Simulation summary

SrScIrO6 (space group #149) | r2SCAN meta-GGA (remark: may be too low, without LO-TO splitting) | highest phonon frequency 735 cm-1